Formula & Symmetry & Case & Functional & Average outward breathing displacement of the defect's nearest neighbours [Å] & Largest displacement of a host atom [Å] \\
\hline
TaWTe4 & P-6m2 & neutral vacant Te site (next to 3 W), 24-site supercell & rev-vdW-DF2 & -0.200 & 0.257 \\
ordered Hf0.6Zr0.4N & R-3m & neutral vacant Zr site, 30-site supercell & DFT (PBE) & 0.059 & 0.079 \\
ordered W0.5Mo0.5B2 & P-3m1 & neutral vacant Mo site, 48-site supercell & DFT (PBEsol) & -0.043 & 0.081 \\
ordered Cd0.75Zn0.25S0.5Se0.5 & P1 & neutral vacant Zn site, 32-site supercell & DFT (PBE) & 0.017 & 0.210 \\
Ga2NAs & P3m1 & neutral vacant Ga site (3-fold site), 36-site supercell & r2SCAN meta-GGA & 0.494 & 0.497 \\
Cd2Zn4S3Te3 & Cm & neutral vacant Cd site (next to 2 S and 2 Te), 36-site supercell & r2SCAN meta-GGA & -0.372 & 0.984 \\
Ru3Rh2NiAl6 & C2/m & neutral antisite Al on the Ru sublattice (8-fold site), 24-site supercell & DFT (PBE) & 0.114 & 0.126 \\
In3Ga2P3As2 & Imm2 & neutral In vacancy (site 2 of 3), 30-atom cell & DFT-LDA & -0.393 & 0.445 \\
CoTe2 & Pnnm & neutral vacant Te site, 24-site supercell & DFT (PBEsol) & 0.210 & 0.288 \\
Pt3Te5Se & R3 & neutral antisite Pt on the Te sublattice (site 1 of 3), 36-site supercell & DFT (PBE) & -0.091 & 0.334 \\
PtNi3Si4 & Pm & neutral antisite Si on the Ni sublattice (site 3 of 3), 32-site supercell & DFT (PBEsol) & 0.045 & 0.147 \\
ordered Ge0.5Si0.5O2 & P2_1 & neutral vacant O site (site 2 of 4), 24-site supercell & DFT (PBEsol) & -0.278 & 0.374 \\